Within r2SCAN with a full core hole, an O atom (neighbours Ga at 1.85 Å (which has 4 O), In at 2.10 Å (5 O), In at 2.19 Å (5 O), In at 2.64 Å (6 O)) in amorphous In-Ga oxide (In:Ga = 3:1) (defect-free, quenched sample 6, 1 eV broadening, energy scale calibrated to ZnO's measured peak) (remark: not checked against measurements; a learned potential made the glass) is found to have an O K-edge σ_abs at peak 1 of 3 of 0.96 Mb, an oxygen K-edge photoabsorption cross section at peak 2 of 3 of 0.88 Mb and a peak absorption cross section σ_peak at the oxygen K edge (3rd peak out of 3) of 0.39 Mb.
The band of the antisymmetric C-H stretch of CH2 bonded to C and Ru (2 modes per cell) at the reacting site after the step Ru(dmbd)(CO)3 → Ru(dmbd)(CO)2* + CO* (dmbd = 2,3-dimethylbutadiene) on bare molybdenum (110) substrate (lateral cell size 1.1 nm²) was studied in rev-vdW-DF2 (remark: such values missed their lab check in r2SCAN+rVV10; the product may have lower forms), where its intensity-weighted mean harmonic frequency equals 3105 1/cm.
Within r2SCAN ΔSCF on r2SCAN+rVV10 geometries, a Si atom (bonded to 2 H and 2 I, and to Al of the surface) of intact adsorbed SiH2I2 on bare Al(111) (coverage 0.91 per nm²) (remark: not checked against measurements) is found to have a work-function-corrected Si 2p3/2 BE shift (adsorbate-free surface Φ added) relative to Si coordinated by 2 H and 2 I in gas-phase SiH2I2 of -3.99 eV, a Si 2p3/2 initial-state CLS (vs. Si bonded to 2 H and 2 I in gas-phase SiH2I2, adsorbate-free surface work function added) of -1.53 eV and a final-state (screening) part of the Si 2p3/2 shift (relative to Si bonded to 2 H and 2 I in gaseous SiH2I2, after adding the adsorbate-free surface's work function) of -2.46 eV.
A C atom (in C3H9Si; bonded to 3 H and Si; C-Si 1.85 Å) of reacted SiMe3Cl (split into C3H9Si (on O) and Cl (on Y)) on Y2O3(111) (bixbyite, fluorinated, bridging F at 3.1 nm⁻²) (adsorbed at an areal density of 0.52/nm²) was studied in r2SCAN+rVV10 (remark: other products may be lower), where its carbon–hydrogen bond length equals 1.09 Å and its height above the topmost non-hydrogen atom of the adsorbate-free surface equals 2.1 Å.
C migration by the interstitial mechanism in Zr (P63/mmc) (in the slowest direction, along [001]) was studied in r2SCAN + harmonic transition-state theory (remark: this method missed its lab check on diffusivities), where its log₁₀ D (D in m²/s) at 100 °C equals -38.1, its log₁₀ D (D in m²/s) at 400 °C equals -23.7, its log₁₀ D (D in m²/s) at 800 °C equals -17.0, its diffusion E_a (local Arrhenius slope, 400 °C) equals 2.40 eV and its log10 of the diffusion pre-exponential factor D_0 (m²/s) at 400 °C equals -5.8.
β-Ga2O3 (C2/m) with I on 5.56% of the O sites (3.2×10²¹ cm⁻³) (periodic array of neutral dopants, site beside 3 Ga (1 of them tetrahedral), at the undoped r2SCAN lattice, no spin-orbit coupling) was studied in r²SCAN (remark: not checked against measurements; the valence band edge is ill-defined), where its calculated mean energy of the third-lowest impurity band in the gap (above the valence band edge) equals 0.99 eV, its calculated bottom of the third-lowest impurity band in the gap (above the valence band edge) equals 0.83 eV, its calculated top of the third-lowest impurity band in the gap (above the valence band edge) equals 1.16 eV, its filling of the third-lowest impurity band in the gap equals 100 %, its share on I of the third-lowest impurity band in the gap equals 44 % and its share on I's neighbors of the third-lowest impurity band in the gap equals 4 %.
Ge (Fd-3m) doped with 0.781 at.% substitutional Be (3.4×10²⁰ cm⁻³) (periodically doped with neutral impurities, r2SCAN cell parameters from before doping, excluding SOC, CB edge read at the L point) was studied in TASK on r2SCAN geometries (remark: not checked against measurements; the band edge that is followed isn't the host's outermost in this method), where its calculated undoped band-gap energy E_g0 equals 0.785 eV.
An O atom (neighbours Zn at 1.98 Å (which has 4 O), Zn at 2.03 Å (4 O), In at 2.11 Å (3 O), In at 2.34 Å (5 O); 3.35 Å from the defect) at an O vacancy with one H 2.7 Å away (charge 0; as H on metal; the missing O was bonded to 1 In and 2 Zn; the metals nearest to the vacant site are In at 1.7 Å, Zn at 2.2 Å, Zn at 2.5 Å, Zn at 2.6 Å and Zn at 3.1 Å) in amorphous In-Zn oxide (In:Zn = 1:5) was studied in HSE06 on r2SCAN geometries (remark: not checked against measurements; a learned potential made the glass; this form is never the stable one in HSE06), where its contact hyperfine parameter for O-17 equals -22.7 MHz, its ¹⁷O hyperfine principal value (smallest in magnitude) equals -11.9 MHz, its ¹⁷O HFC tensor principal value of intermediate magnitude equals -12.3 MHz and its largest-magnitude ¹⁷O A-tensor principal component equals -43.9 MHz.